## GeAs (R3m, rhombohedral)
r2SCAN+rVV10 results
centroid of the occupied As 4p PDOS (E_F = 0): -3.72 eV

## rubidium strontium plutonium bromide (RbSrPuBr6) (P-31c, trigonal)
r2SCAN+rVV10 results
mean atomic volume: 40 Å3/atom